DFT results

HSE06 at r²SCAN's lattice predicts that an O dopant on an As site in zinc-blende AlAs (charge state -1, Cs symmetry) has a mean bond length d_O–Al from the defect O to its 2 nearest Al atoms (64-atom host supercell, 1×1×1 k-mesh) of 1.848 Å.